DFT results

Calculations on Co4IrTa (space group No. 216) with r2SCAN+rVV10 yield an electronic density of states near the Fermi level (within about 0.2 eV) of 0.940 states/eV per atom, a degree of spin polarisation around EF of -57.33 % and a largest atomic spin magnetic moment of 1.918 μB.
Calculations on TiTa2SiC4 (space group No. 156) with DFT (r2SCAN) yield an electronic density of states near the Fermi level (within about 0.2 eV) of 0.415 states/eV per atom.